Calculated properties

Formula  Theory  Remark  Result
Be5Au on a Ge(111) substrate  r2SCAN with HSE06 band edges  this method failed its lab check  electron barrier 0.73 eV; hole barrier -0.08 eV
Pd(001) on AlN(11−20) (wurtzite structure)  r2SCAN+rVV10 with HSE06 band edges  -  electron barrier 3.39 eV
hexagonal NbB2(0001) on tetragonal SnO(001)  r2SCAN+rVV10 with HSE06 band edges  this method failed a lab check: a barrier's change between two metals on one substrate  electron barrier 0.06 eV; hole barrier 0.18 eV
Mo(110)–1L GaSe interface  r2SCAN+rVV10 with HSE06 band edges  this method failed a lab check: a barrier's change between two contacts, against spectra  electron barrier 0.974 eV; hole barrier 2.014 eV
hexagonal WC(10-11) on orthorhombic Rb2PtS2(011)  r2SCAN+rVV10 with HSE06 band edges  this method failed a lab check: a barrier's change between two metals on one substrate  electron barrier 0.60 eV; hole barrier 1.81 eV
tetragonal CuAl2(110) on cubic RuSe2(100)  r2SCAN+rVV10 with HSE06 band edges  this method failed a lab check: a barrier's change between two metals on one substrate  electron barrier -0.13 eV; hole barrier 1.35 eV
cubic YMg(111) on trigonal SrMg2N2(0001)  r2SCAN+rVV10 with HSE06 band edges  this method failed a lab check: a barrier's change between two metals on one substrate  electron barrier 1.04 eV; hole barrier 1.91 eV
Au(111) on a rutile-structured MgF2(110) substrate  r2SCAN+rVV10 with HSE06 band edges  -  electron barrier 3.73 eV
TiSi2(111) [Fddd] on orthorhombic MgTi2O5(001)  r2SCAN+rVV10 with HSE06 band edges  this method failed a lab check: a barrier's change between two metals on one substrate  electron barrier 0.50 eV; hole barrier 3.95 eV
Zn on GaP(110)  r2SCAN with HSE06 band edges  this method failed a lab check: a barrier's change between two contacts on one III–V crystal; this method failed a lab check: a barrier's change between two nitrides or other such compounds on Si or Ge  electron barrier 1.42 eV; hole barrier 0.82 eV
FeNi3 on a 4H-SiC(000-1) substrate  r2SCAN with HSE06 band edges  this method failed its lab check  electron barrier 1.13 eV; hole barrier 2.01 eV
orthorhombic Cu3Al(100) on trigonal MgBe2N2(0001)  r2SCAN+rVV10 with HSE06 band edges  this method failed a lab check: a barrier's change between two metals on one substrate  electron barrier 3.67 eV; hole barrier 1.76 eV
TaPt2 on 3C-SiC(001)  r2SCAN with HSE06 band edges  this method failed its lab check  electron barrier 0.58 eV; hole barrier 1.65 eV
V5Si3 on Si(110), with segregated F  r2SCAN with HSE06 band edges  this method failed its lab check  electron barrier 0.47 eV; hole barrier 0.65 eV
amorphous Ga0.9Ti0.1O1.13N0.28/Ge insulator-semiconductor interface  r2SCAN with hybrid band edges  a learned potential made the glass; this method failed its lab check  electron barrier 0.515 eV; hole barrier 2.828 eV
hexagonal Zr5Ge3(10-10) on trigonal Cs2PtC2(10-10)  r2SCAN+rVV10 with HSE06 band edges  this method failed a lab check: a barrier's change between two metals on one substrate  electron barrier 1.48 eV; hole barrier 0.04 eV
cubic MgPd(110) on cubic AlSb(110)  r2SCAN+rVV10 with HSE06 band edges  this method failed a lab check: a barrier's change between two metals on one substrate  electron barrier 1.04 eV; hole barrier 0.51 eV
Pd(110)–1L MoSe2 interface  r2SCAN+rVV10 with HSE06 band edges  this method failed a lab check: a barrier's change between two contacts, against spectra  electron barrier 0.963 eV; hole barrier 0.842 eV
I4/mcm Ni2B(110) on I4/mcm TlSe(100)  r2SCAN+rVV10 with HSE06 band edges  this method failed a lab check: a barrier's change between two metals on one substrate  electron barrier 0.13 eV; hole barrier 0.39 eV
YAs on a CdZnTe2(001) substrate  r2SCAN with HSE06 band edges  this method failed a lab check: a barrier's change between two contacts on one III–V crystal; this method failed a lab check: a barrier's change between two nitrides or other such compounds on Si or Ge  electron barrier 1.18 eV; hole barrier 0.30 eV
TiGa3 on a H-terminated diamond(001) substrate  r2SCAN with HSE06 band edges  this method failed its lab check  electron barrier 4.89 eV; hole barrier 0.41 eV
Ni(111) on MoO3(100) (molybdite structure)  r2SCAN+rVV10 with HSE06 band edges  -  electron barrier 0.38 eV
cubic Sc3InN(111) on trigonal ZrS2(0001)  r2SCAN+rVV10 with HSE06 band edges  this method failed a lab check: a barrier's change between two metals on one substrate  electron barrier 0.25 eV; hole barrier 1.42 eV
NbS2–1L SnS interface  r2SCAN+rVV10 with HSE06 band edges  this method failed a lab check: a barrier's change between two contacts, against spectra  electron barrier 1.894 eV; hole barrier 0.244 eV